First-principles data

Task: estimate the HSE06 hybrid DFT result for an oxygen atom occupying a phosphorus lattice site adjacent to a magnesium atom occupying a gallium lattice site (OP–MgGa) in zinc-blende gallium(III) phosphide in F-43m (charge -1, spin 1/2, about Cs symmetry, nucleus: Mg with 1 O at 2.00 Å and 3 P at 2.53 to 2.54 Å, part of the defect, 3.41 Å from the atom with the most spin).
Answer: ²⁵Mg quadrupolar coupling constant CQ -9.61 MHz, ηQ 0.06, N↑ − N↓ in the atom's Voronoi cell 0.041 electrons, atomic s spin population ρs (PAW sphere) 0.001 electrons and p-orbital spin population in the atom's PAW sphere 0.002 electrons

Task: estimate the r²SCAN on HSE06 geometries result for a magnesium atom occupying an aluminum lattice site adjacent to a magnesium atom occupying an aluminum lattice site (MgAl–MgAl) in w-aluminum nitride (charge 0, spin 1, about Cs symmetry, nucleus: Mg with 4 N at 1.97 to 2.29 Å, part of the defect, 2.02 Å from the atom with the most spin).
Answer: ²⁵Mg quadrupolar coupling constant CQ 21.2 MHz and N↑ − N↓ in the atom's Voronoi cell 0.026 electrons

Q: What does HSE06 hybrid DFT give for a magnesium atom occupying a boron lattice site adjacent to a beryllium atom occupying a boron lattice site (MgB–BeB) in cubic boron nitride (charge -1, spin 1/2, about Cs symmetry, nucleus: Mg with 4 N at 1.82 to 1.85 Å, part of the defect, 1.85 Å from the atom with the most spin)?
A: The ²⁵Mg quadrupolar coupling constant CQ is 13.7 MHz, the ηQ is 0.34, the N↑ − N↓ in the atom's Voronoi cell is 0.034 electrons, the p-orbital spin population in the atom's PAW sphere is 0.019 electrons and the d-orbital spin population in the atom's PAW sphere is 0.011 electrons.

Task: estimate the PBEsol on HSE06 geometries result for a magnesium atom occupying a silicon lattice site adjacent to a magnesium atom occupying a silicon lattice site (MgSi–MgSi) in α-quartz silicon dioxide in P3221 (charge -1, spin 1/2, about C1 symmetry, nucleus: Mg with 4 O at 1.83 to 2.25 Å, part of the defect, 2.25 Å from the atom with the most spin).
Answer: ²⁵Mg quadrupolar coupling constant CQ 17.6 MHz and N↑ − N↓ in the atom's Voronoi cell -0.003 electrons

Q: What does PBEsol on HSE06 geometries give for a nitrogen atom occupying an oxygen lattice site adjacent to a gallium atom occupying a magnesium lattice site (NO–GaMg) in rock-salt magnesia (charge +1, spin 1/2, about C2v symmetry, nucleus: Mg with 5 O at 2.04 to 2.13 Å and 1 N at 2.17 Å, 2.17 Å from the atom with the most spin, mean of 4 alike) (remark: the sign means little, as η is near 1)?
A: The ²⁵Mg quadrupolar coupling constant CQ is -1.53 MHz.

Q: What does HSE06 hybrid DFT give for Mg on Hf's site next to Sc on Hf's site in HfO2 in Pca21 (charge 0, spin 1/2, about C1 symmetry, nucleus: Mg with 7 O at 1.98 to 2.43 Å, part of the defect, 2.43 Å from the atom with the most spin) (remark: a lower, rearranged state exists; the electron may be partly the host's own)?
A: The ²⁵Mg quadrupolar coupling constant CQ is 9.61 MHz, the ηQ is 0.84 and the N↑ − N↓ in the atom's Voronoi cell is -0.001 electrons.

Q: What does PBEsol on HSE06 geometries give for a magnesium atom occupying a silicon lattice site adjacent to a carbon atom occupying a nitrogen lattice site (MgSi–CN) in β-silicon nitride in P63/m (charge 0, spin 1/2, on the N site with 3 Si at a mean 1.73 Å, about C1 symmetry, nucleus: Mg with 3 N at 1.90 to 1.92 Å and 1 C at 2.27 Å, part of the defect, 2.27 Å from the atom with the most spin)?
A: The ²⁵Mg quadrupolar coupling constant CQ is 21.8 MHz and the N↑ − N↓ in the atom's Voronoi cell is 0.049 electrons.

Task: estimate the HSE06 hybrid DFT result for a zinc atom occupying an indium lattice site adjacent to a magnesium atom occupying an indium lattice site (ZnIn–MgIn) in cubic indium sesquioxide (charge -1, spin 1/2, on the In site with 6 O at a mean 2.18 Å and the In site with 6 O at a mean 2.19 Å, about C1 symmetry, nucleus: Mg with 6 O at 2.10 to 2.18 Å, part of the defect, 2.18 Å from the atom with the most spin) (remark: this charge is never the stable one).
Answer: ²⁵Mg quadrupolar coupling constant CQ 5.79 MHz, ηQ 0.33, N↑ − N↓ in the atom's Voronoi cell -0.005 electrons, atomic s spin population ρs (PAW sphere) -0.001 electrons and p-orbital spin population in the atom's PAW sphere -0.001 electrons

Q: What does r²SCAN on HSE06 geometries give for Be on Ga's site next to Mg on Ga's site in wurtzite GaN in P63mc (charge -1, spin 1/2, about C1 symmetry, nucleus: Mg with 4 N at 2.01 to 2.21 Å, part of the defect, 2.21 Å from the atom with the most spin)?
A: The ²⁵Mg quadrupolar coupling constant CQ is 13.7 MHz and the N↑ − N↓ in the atom's Voronoi cell is 0.025 electrons.